Calculated properties

double perovskite CrO6OsSr2 in R-3 / r²SCAN+U (remark: without LO-TO splitting) / maximum zone-center phonon frequency (no LO-TO splitting): 817 1/cm
Co(C10H8N2)(C2O4) in C2 / r²SCAN+rVV10 (remark: without LO-TO splitting) / maximum zone-center phonon frequency (no LO-TO splitting): 3178 1/cm
HfMn2O8W in Cmmm / r²SCAN+U (remark: without LO-TO splitting) / maximum zone-center phonon frequency (no LO-TO splitting): 815 1/cm
NH4AgWS4 in I-4 / r²SCAN+rVV10 (remark: has imaginary modes; without LO-TO splitting) / maximum zone-center phonon frequency (no LO-TO splitting): 3363 1/cm
N7P3Sc2 in P-421m / r2SCAN (remark: without LO-TO splitting) / maximum zone-center phonon frequency (no LO-TO splitting): 1177 1/cm
BaTiAs2 in Cmcm / r²SCAN+rVV10 (remark: has imaginary modes; without LO-TO splitting) / maximum zone-center phonon frequency (no LO-TO splitting): 325 1/cm
SrNb2V2O11 in R-3m / r2SCAN (remark: has imaginary modes; without LO-TO splitting) / maximum zone-center phonon frequency (no LO-TO splitting): 1025 1/cm
F2La2SSe in P4mm / r2SCAN (remark: without LO-TO splitting) / maximum zone-center phonon frequency (no LO-TO splitting): 318 1/cm
SeSi2 in Cmcm / r²SCAN+rVV10 (remark: without LO-TO splitting) / maximum zone-center phonon frequency (no LO-TO splitting): 530 1/cm
pyrite-type GeN2 / r2SCAN (remark: without LO-TO splitting) / maximum zone-center phonon frequency (no LO-TO splitting): 983 1/cm
F7LaSi in P21/m / r2SCAN (remark: without LO-TO splitting) / maximum zone-center phonon frequency (no LO-TO splitting): 748 1/cm
Ba3Ga(BO3)3 in R-3 / r2SCAN (remark: without LO-TO splitting) / maximum zone-center phonon frequency (no LO-TO splitting): 1296 1/cm